monoclinic CuGa (space group C2/m) was studied in r2SCAN meta-GGA, where its C_abs/V of a small sphere in water (400–700 nm) equals 11 μm²/μm³ and its C_abs/V of a small sphere in water (700–1350 nm) equals 3.9 μm²/μm³.

monoclinic FrY5S8 (space group C2/m) was studied in HSE06 hybrid DFT, where its calculated minimum vertical gap between the valence and conduction bands equals 3.21 eV, its calculated energy gap including spin-orbit interaction equals 3.06 eV and its calculated minimum direct band gap with spin-orbit coupling equals 3.20 eV.

Within r2SCAN meta-GGA, monoclinic La2Co5B4 (space group C2/m) is found to have an electron occupation of the 5d subshell per lanthanum atom of 2.3, a band center ε_5d − E_F of occupied La states of -2.71 eV, an electron occupation of the 4f subshell per lanthanum atom of 0.2, a band center ε_4f − E_F of occupied La states of -1.74 eV, an electron occupation of the 3d subshell per cobalt atom of 7.8 and a band center ε_3d − E_F of occupied Co states of -2.00 eV.

Within r2SCAN meta-GGA, orthorhombic Na5IO4Cl2 (space group Amm2) is found to have a hole effective mass along the b axis of 8.0 m0, a c-axis hole effective mass of 19 m0 and an a-axis hole mass m_h,a of 26 m0.

Within r2SCAN meta-GGA, ScInSn (space group P21/c) is found to have an ε_2 at 3 eV excluding the intraband (Drude) term of 16 and an ε_2 at 5 eV excluding the intraband (Drude) term of 7.6.

Within r2SCAN meta-GGA, rhombohedral Ni3Pt2 (space group R-3m) (remark: metallic, and in good metals electrons carry most of the heat) is found to have a bulk modulus divided by modulus of rigidity of 2.13, a longitudinal sound velocity of 4.98 km s⁻¹, a transverse elastic wave velocity v_t of 2.68 km s⁻¹, a Debye sound velocity v_D of 2.99 km s⁻¹, a characteristic Debye temperature Θ of 380 K and a κ_ph,min of 1.0 W m-1 K-1.

rhombohedral Mg2Pd4SnSb (space group R-3m) was studied in r2SCAN meta-GGA, where its Mg–Pd nearest-neighbor distance equals 2.77 Å, its Pd–Sn nearest-neighbor distance equals 2.79 Å and its Pd–Sb nearest-neighbor distance equals 2.80 Å.

trigonal HgVSbCl6 (space group P312) was studied in r2SCAN+U+rVV10, where its energy above the hull (EAH) equals 150 meV per atom, its crystallographic density D_x equals 3.25 g/cm3 and its ΔE_f with SOC equals -0.978 eV/atom.

BaMg4Sn3 (space group P4/mmm) was studied in r2SCAN meta-GGA, where its solar absorptivity of the opaque material equals 51 %, its visible light transmission (VLT) through a 10 nm film equals 15 %, its bandwidth of hyperbolic dispersion equals 0.00 eV and its average interband ε₂ between 800 and 2500 nm equals 6.3.

orthorhombic K3NaBr4 (space group Cmmm) was studied in r2SCAN+rVV10, where its c-axis hole effective mass equals 3.0 m0, its a-axis hole mass m_h,a equals 3.0 m0 and its hole effective mass along the b axis equals 3.1 m0.

Within r2SCAN meta-GGA, tetragonal Li2Ti2CoRhSn2 (space group P-4m2) is found to have an in-plane (ab) electron effective mass of 4.4 m0 and an electron effective mass m_e* along the c direction of 2.3 m0.

Within r2SCAN+U+rVV10, triclinic TlMgFe2Cl8 (space group P-1) is found to have a Fe–Cl nearest-neighbor distance of 2.22 Å, a Mg–Cl nearest-neighbor distance of 2.50 Å and a Tl–Cl nearest-neighbor distance of 3.53 Å.

monoclinic Cd2(SO4)(OH)2 (space group C2/c) was studied in r2SCAN meta-GGA, where its second-order elastic constant C46 equals 0.1 GPa.

Within r2SCAN meta-GGA, triclinic CuPH2Se4 (space group P1) is found to have an effective mass of electrons at an angle of 18° to [1−1−1] of 1.0 m0, an effective mass of electrons at an angle of 17° to [111] of 1.6 m0 and an effective mass of electrons at an angle of 8° to [01−1] of 2.4 m0.

Within r2SCAN meta-GGA, Ti3RhPd2 (space group Pmmm) is found to have a bulk elastic modulus of 175 GPa.

Within r2SCAN meta-GGA, orthorhombic Fr2Al2As2O7 (space group Imm2) is found to have a principal component of the electric field gradient at the aluminum site of -1.06 ×10²¹ V/m², an Al-site field-gradient asymmetry parameter of 0.10, a magnitude of the Al quadrupole coupling constant of 3.77 MHz, a highest NQR transition frequency for Al of 1.13 MHz, a principal component of the electric field gradient at the arsenic site of -24.5 ×10²¹ V/m² and an As-site field-gradient asymmetry parameter of 0.06.

SrCa2LaAu4 (space group R-3m) was studied in r2SCAN meta-GGA, where its electron occupation of the 5d subshell per lanthanum atom equals 2.7, its band center ε_5d − E_F of occupied La states equals -2.38 eV, its electron occupation of the 4f subshell per lanthanum atom equals 0.2, its band center ε_4f − E_F of occupied La states equals -2.67 eV, its electron occupation of the 5d subshell per gold atom equals 9.8 and its band center ε_5d − E_F of occupied Au states equals -4.72 eV.

Within r2SCAN meta-GGA, trigonal discandium carbide (space group P-31m) is found to have a R at λ = 450 nm of 34 %, a R at λ = 550 nm of 40 %, a R at λ = 633 nm of 50 % and a R at λ = 650 nm of 51 %.

Within r2SCAN meta-GGA, La3Zn3Ga2 (space group Cmcm) is found to have an electron occupation of the 5d subshell per lanthanum atom of 2.4, a band center ε_5d − E_F of occupied La states of -1.78 eV, an electron occupation of the 4f subshell per lanthanum atom of 0.2, a band center ε_4f − E_F of occupied La states of -1.14 eV, an electron occupation of the 3d subshell per zinc atom of 9.9 and a band center ε_3d − E_F of occupied Zn states of -7.21 eV.

Within r2SCAN meta-GGA, MnPd6Au2 (space group P-1) is found to have an electronic density of states N(E_F) with SO coupling of 0.63 per eV per atom.

Within r2SCAN meta-GGA, collinsite (Ca2Mg(PO4)2·2H2O) is found to have a second-order elastic constant C44 of 51.1 GPa, a second-order elastic constant C55 of 45.7 GPa, a second-order elastic constant C66 of 53.2 GPa, a second-order elastic constant C14 of 1.9 GPa, a second-order elastic constant C15 of 0.6 GPa and a second-order elastic constant C16 of -12.6 GPa.

Within r2SCAN+rVV10 shifted to the HSE06 gap, trigonal LiCdScBr6 (space group P-31c) is found to have a long-wavelength limit of the optical refractive index n_∞ of 1.98, an ε_inf of 3.91, an index of refraction at 589 nm of 2.04, a Δn (long-wavelength limit) of 0.018, a birefringence Δn at 589 nm of 0.020 and a constringence of 21.

monoclinic Tl3Sr2UTe6 (space group C2/m) was studied in r2SCAN+rVV10, where its principal component of the electric field gradient at the strontium site equals 1.08 ×10²¹ V/m², its Sr-site field-gradient asymmetry parameter equals 0.71, its magnitude of the Sr quadrupole coupling constant equals 7.97 MHz and its highest NQR transition frequency for Sr equals 1.27 MHz.

Within r2SCAN+rVV10, C4H6N2O7SSr (space group P-1) is found to have an electron occupation of the 1s subshell per hydrogen atom of 0.4, an occupied H 1s band center relative to the valence band maximum of -6.58 eV, an electron occupation of the 3p subshell per sulfur atom of 3.2 and an occupied S 3p band center relative to the valence band maximum of -3.52 eV.